Compound	Space group	Theory	Remark	Energy relative to the composition-weighted average of CaLaZn and CaYZn in their I4mm forms [meV/atom]
Ca₄LaY₃Zn₄	Cm, #8	vdW-DF3-opt2	doubtful: it includes the strain energy of another functional's geometry	6.041